Calculated properties

3C-SiC (001) with a NiAs overlayer by DFT-r2SCAN → interface energy 1.37 J/m²
PtGe on Ge(110) by r2SCAN with HSE06 band edges → electron barrier 0.68 eV, hole barrier -0.03 eV
YOF (0001)/ML MoSe2 interface by r2SCAN+rVV10 (remark: this method missed its lab check) → static permittivity of the film along the normal 11.3
Ni(001) on ZrO2(101) (tetragonal zirconia structure) by r2SCAN+rVV10 with HSE06 band edges → electron barrier 1.81 eV [measured: Ni on ZrO2: Schottky barrier for electrons 3.2 eV (ALD film on (100) Si, internal photoemission)]